crystal; space group; theory; result
C₁₃H₁₀FNO₄S; Pc; r²SCAN+rVV10; "me* along b 2.7 m_e; effective mass mn* for electrons 17° away from the a axis 7.6 m_e; effective electron mass at 17° to the ab-plane normal 9.3 m_e"
Sr8Sb5I; I-4; r²SCAN+rVV10; "me* in the ab plane 1.7 m_e; electron mass parallel to the c-axis 0.86 m_e"
Ba₃WN₄; Pnma; r2SCAN; "effective electron mass in the a direction 1.0 m_e; electron mass parallel to the c-axis 1.4 m_e; me* along b 4.1 m_e"
CaZr2TeO8; Cmmm; r2SCAN; "effective electron mass in the a direction 0.45 m_e; me* along b 0.69 m_e; electron mass parallel to the c-axis 14 m_e"
Ga₂TeSeS; Cc; r²SCAN+rVV10; "effective mass mn* for electrons 16° away from the a axis 0.28 m_e; effective electron mass at 16° to the ab-plane normal 0.30 m_e; me* along b 0.56 m_e"
Pr₃UO₆Cl₃; P6₃/m; r2SCAN; "me* in the ab plane 5.9 m_e; electron mass parallel to the c-axis 6.2 m_e"
KLi₂YCl₆; R3; r²SCAN+rVV10; "me* in the ab plane 11 m_e; electron mass parallel to the c-axis 10 m_e"
RbBiSnBr6; P312; r²SCAN+rVV10; "me* in the ab plane 0.59 m_e; electron mass parallel to the c-axis 1.3 m_e"
ordered CaTe₀.₅S₀.₅; R3̄m; r²SCAN+rVV10; "me* in the ab plane 0.39 m_e; electron mass parallel to the c-axis 0.41 m_e"
LaCrMoO6; P-31c; r²SCAN+U; "me* in the ab plane 2.9 m_e; electron mass parallel to the c-axis 2.0 m_e"
RbSrBO₃; P6₃/mmc; r2SCAN; "me* in the ab plane 0.65 m_e; electron mass parallel to the c-axis 0.34 m_e"
TlBiCu2Cl6; R-3; r²SCAN+rVV10; "me* in the ab plane 0.55 m_e; electron mass parallel to the c-axis 1.7 m_e"
Mo₃SCl₇; Cm; r²SCAN+U+rVV10; "effective mass mn* for electrons 4° away from the a axis 1.3 m_e; me* along b 3.2 m_e; effective electron mass at 4° to the ab-plane normal 11 m_e"
isokite (CaMg(PO₄)F); -; r2SCAN; "electron mass parallel to the c-axis 0.45 m_e; me* (⊥ bc) 0.55 m_e; me* along b 0.58 m_e"
MnSn3S6; P21/m; r2SCAN; "me* along b 0.66 m_e; electron effective mass m* along a direction tilted 3° from the reciprocal axis a* 0.77 m_e; effective electron mass at 3° to the c direction 2.2 m_e"
Na₃TaSe₂S₂; Fmm2; r²SCAN+rVV10; "me* along b 0.90 m_e; effective electron mass in the a direction 2.2 m_e; electron mass parallel to the c-axis 4.1 m_e"
Sr₆Si₂NH; P2₁/c; r²SCAN+rVV10; "effective electron mass at 4° to the ab-plane normal 0.27 m_e; me* along b 0.55 m_e; effective mass mn* for electrons 4° away from the a axis 0.75 m_e"
K₃NdAs₂S₈; C2/c; r²SCAN+rVV10; "electron effective mass at 12° from [101] 0.80 m_e; electron effective mass along [101̄] 0.99 m_e; me* along b 1.2 m_e"
C₇H₉NO₂S; P1; r²SCAN+rVV10; "effective mass mn* for electrons 3° away from the a axis 1.2 m_e; effective mass of electrons at an angle of 6° to the crystallographic b axis 4.7 m_e; effective electron mass at 5° to the ab-plane normal 12 m_e"
Ca₇SeBr₁₂; R3̄; r²SCAN+rVV10; "me* in the ab plane 0.78 m_e; electron mass parallel to the c-axis 0.91 m_e"
RbAgI₂; Cmcm; r²SCAN+rVV10; "effective electron mass in the a direction 0.26 m_e; electron mass parallel to the c-axis 0.32 m_e; me* along b 0.42 m_e"
Gd₆IrCl₁₀; P1̄; r²SCAN+rVV10; "effective mass mn* for electrons 6° away from the a axis 5.5 m_e; effective electron mass at 17° to the ab-plane normal 16 m_e; effective mass of electrons at an angle of 17° to the crystallographic b axis 29 m_e"
C₁₇H₁₃FO₂; P1̄; r²SCAN+rVV10; "effective electron mass at 11° to the ab-plane normal 3.5 m_e; electron effective mass at 15° from [110] 6.8 m_e; electron effective mass at 25° from [11̄0] 16 m_e"
Tl₂HgSiSe₄; I4̄2m; r²SCAN+rVV10; "me* in the ab plane 0.69 m_e; electron mass parallel to the c-axis 0.34 m_e"
Na₂ScPuS₄; P2/m; r2SCAN; "me* along b 5.1 m_e; effective mass mn* for electrons 2° away from the a axis 7.8 m_e"
Ca₂PuZrN₄; P2/m; r2SCAN; "electron effective mass at 8° from [101] 0.33 m_e; me* along b 0.35 m_e; electron effective mass at 8° from [101̄] 0.90 m_e"
Ba₂ZnZrSe₅; Cmc2₁; r²SCAN+rVV10; "effective electron mass in the a direction 0.23 m_e; electron mass parallel to the c-axis 1.1 m_e; me* along b 7.0 m_e"
Na₂AgAlAs₂; Ibam; r2SCAN; "electron mass parallel to the c-axis 0.10 m_e; me* along b 0.14 m_e; effective electron mass in the a direction 0.19 m_e"
KBiTeO₆; P312; r2SCAN; "me* in the ab plane 0.48 m_e; electron mass parallel to the c-axis 1.3 m_e"
C₂₀H₃₁N₈O₁₁V₃Zn₂; P1; r²SCAN+rVV10; effective electron mass in the a direction 2.0 m_e
CuZn₂Ta₂O₈; C2/c; r2SCAN; "effective electron mass at 4° to the c direction 2.0 m_e; me* along b 3.5 m_e; electron effective mass m* along a direction tilted 4° from the reciprocal axis a* 9.5 m_e"
Na₃Ca₃AlP₄; P6₃mc; r2SCAN; "me* in the ab plane 0.46 m_e; electron mass parallel to the c-axis 0.56 m_e"